Task: estimate the PBEsol+DMFT result for V_{Si}⁰ in CoSi₂WZr (I4̄m2, tetragonal) (supercell of 25 atoms).
Answer: largest lasting moment of a d shell in the paramagnet 0.265 μB and largest instantaneous moment of a d shell 1.448 μB

Q: What does PBEsol+DMFT give for Ru substituting for Ir in Ir2CuZn5 (I4/mmm) (1 in 8)?
A: The largest lasting moment of a d shell in the paramagnet is 0.120 μB and the largest instantaneous moment of a d shell is 1.323 μB.

Task: estimate the PBEsol+DMFT result for Al₇Nb₆ (R3̄m, rhombohedral).
Answer: largest lasting moment of a d shell in the paramagnet 0.155 μB, largest instantaneous moment of a d shell 1.754 μB and mass enhancement of the quasiparticles 1.107

Task: estimate the PBEsol+DMFT result for BrFeO (P2/c, monoclinic).
Answer: largest lasting moment of a d shell in the paramagnet 4.732 μB and largest instantaneous moment of a d shell 4.757 μB

Task: estimate the PBEsol+DMFT result for V_{Pb}⁰ in Mn₃O₁₄P₂Pb₃Te (P321, trigonal) (supercell of 46 atoms) (remark: not the ground state).
Answer: largest lasting moment of a d shell in the paramagnet 4.857 μB and largest instantaneous moment of a d shell 4.872 μB

Task: estimate the PBEsol+DMFT result for V_{Al}⁰ in ordered FeGa₀.₅Al₀.₅ (P4/mmm, tetragonal) (supercell of 32 atoms).
Answer: largest lasting moment of a d shell in the paramagnet 1.384 μB and largest instantaneous moment of a d shell 2.099 μB

Q: What does PBEsol+DMFT give for V substituting for Al in Ti5Al2C3 (R-3m) (1 in 8)?
A: The largest lasting moment of a d shell in the paramagnet is 2.104 μB and the largest instantaneous moment of a d shell is 2.717 μB.

Task: estimate the PBEsol+DMFT result for BRu (Immm, orthorhombic).
Answer: largest lasting moment of a d shell in the paramagnet 0.043 μB, largest instantaneous moment of a d shell 1.512 μB and mass enhancement of the quasiparticles 1.141

Task: estimate the PBEsol+DMFT result for CrIr5 (P4/mmm).
Answer: largest lasting moment of a d shell in the paramagnet 0.453 μB, largest instantaneous moment of a d shell 2.079 μB and mass enhancement of the quasiparticles 1.131

Task: estimate the PBEsol+DMFT result for Al₂NbV (P4/mmm, tetragonal).
Answer: largest lasting moment of a d shell in the paramagnet 0.380 μB and largest instantaneous moment of a d shell 1.907 μB

Q: What does PBEsol+DMFT give for Al₂Fe₃Si₃ (P1̄, triclinic)?
A: The largest lasting moment of a d shell in the paramagnet is 0.050 μB and the largest instantaneous moment of a d shell is 1.591 μB.

Task: estimate the PBEsol+DMFT result for Cr₂Te₄Zn (Fd3̄m, cubic).
Answer: largest lasting moment of a d shell in the paramagnet 3.403 μB and largest instantaneous moment of a d shell 3.606 μB

Q: What does PBEsol+DMFT give for O₅SrTiV (C2/c, monoclinic)?
A: The largest lasting moment of a d shell in the paramagnet is 0.929 μB and the largest instantaneous moment of a d shell is 1.573 μB.

Task: estimate the PBEsol+DMFT result for I_{S} (5-fold site) in CrS₄V₂ (P1̄, triclinic) (substituted fraction x = 1/16).
Answer: largest lasting moment of a d shell in the paramagnet 2.795 μB and largest instantaneous moment of a d shell 3.161 μB

Task: estimate the PBEsol+DMFT result for Co₄Ni₄Pt₅ (I4/m, tetragonal).
Answer: largest lasting moment of a d shell in the paramagnet 1.249 μB, largest instantaneous moment of a d shell 1.776 μB and mass enhancement of the quasiparticles 2.461

Task: estimate the PBEsol+DMFT result for V2Si2O7 (C2/m).
Answer: largest lasting moment of a d shell in the paramagnet 1.970 μB and largest instantaneous moment of a d shell 2.140 μB